An O atom (bonded to 2 In and 1 Ga; 2.97 Å from the defect) at an O vacancy (charge 0; the missing O was bonded to 2 Ga and 1 Zn; nearest metals Ga at 1.4 Å, Ga at 1.5 Å, Zn at 2.8 Å, In at 2.9 Å and In at 3.4 Å) in amorphous InGaZnO4 was studied in r2SCAN (remark: not checked against measurements; a learned potential made the glass; includes a lasting rearrangement of the glass; with the core hole its sign may differ), where its O 1s BE shift (initial state only) vs. mean O BE of the defect-free film equals 0.00 eV and its O 1s binding energy shift in the initial-state approximation, relative to the same atom without the defect equals 0.06 eV.